Simulation summary

Sr4Ca3Pd2 (space group C2/m, No. 12) was studied in DFT (r2SCAN), where its shortest Ca–Pd distance equals 2.92 Å, its shortest Sr–Pd distance equals 3.11 Å and its shortest Sr–Ca distance equals 3.81 Å. Within r2SCAN+rVV10, C9H18N4O6 (space group P1) is found to have a shortest H–N distance of 1.01 Å, a shortest H–O distance of 1.07 Å, a shortest C–H distance of 1.09 Å, a shortest C–O distance of 1.23 Å and a shortest C–N distance of 1.33 Å. TiMnGe (space group Pnma, No. 62) was studied in DFT (r2SCAN), where its shortest Mn–Ge distance equals 2.46 Å and its shortest Ti–Ge distance equals 2.64 Å. Within r2SCAN+rVV10, HgCd4Se5 (space group R3m) is found to have a shortest Cd–Se distance of 2.64 Å and a shortest Hg–Se distance of 2.66 Å. Pd6PtAu5 (space group Cmmm) was studied in DFT (r2SCAN), where its shortest Pd–Pt distance equals 2.79 Å and its shortest Pd–Au distance equals 2.80 Å. Within DFT (r2SCAN), Pd4Ag3Au (space group I4/mmm) is found to have an Ag–Ag nearest-neighbor distance of 2.83 Å, a shortest Ag–Au distance of 2.83 Å and a Pd–Pd nearest-neighbor distance of 2.83 Å. Cu2Zn3(SO4)2(OH)6·4H2O (space group P-1, No. 2) was studied in r2SCAN+U, where its shortest H–O distance equals 0.97 Å, its shortest S–O distance equals 1.48 Å, its shortest Cu–O distance equals 1.94 Å and its shortest Zn–O distance equals 2.04 Å. V3C2 (space group P21/m) was studied in DFT (r2SCAN), where its shortest V–C distance equals 1.97 Å. Within DFT (r2SCAN), Fr3Li2F5 (space group Fmm2, No. 42) is found to have a shortest Li–F distance of 1.84 Å and a shortest Fr–F distance of 3.00 Å. ZnGa3Sn (space group P2_1/m, No. 11) was studied in DFT (r2SCAN), where its Ga–Ga nearest-neighbor distance equals 2.54 Å, its shortest Zn–Ga distance equals 2.60 Å and its shortest Ga–Sn distance equals 2.75 Å. Ga3Sn (space group Cmcm, No. 63) was studied in DFT (r2SCAN), where its Ga–Ga nearest-neighbor distance equals 2.67 Å and its shortest Ga–Sn distance equals 2.96 Å. La3RuAg2 (space group P2/m) was studied in DFT (r2SCAN), where its shortest La–Ru distance equals 2.97 Å and its shortest La–Ag distance equals 3.18 Å. Within r2SCAN+rVV10, AgBi(IO3)4 (space group Cc, No. 9) is found to have a shortest I–O distance of 1.81 Å, a shortest Ag–O distance of 2.32 Å and a shortest Bi–O distance of 2.33 Å. Within DFT (r2SCAN), La5Pd5Zn2 (space group C2/m, No. 12) is found to have a shortest Pd–Zn distance of 2.56 Å, a Pd–Pd nearest-neighbor distance of 2.85 Å and a shortest La–Pd distance of 2.99 Å. Within DFT (r2SCAN), RuPdP (space group F-43m, No. 216) is found to have a shortest Pd–P distance of 2.41 Å and a shortest Ru–P distance of 2.41 Å. Within DFT (r2SCAN), CrNp2S6 (space group P21/c) is found to have a shortest Cr–S distance of 2.35 Å and a shortest Np–S distance of 2.64 Å.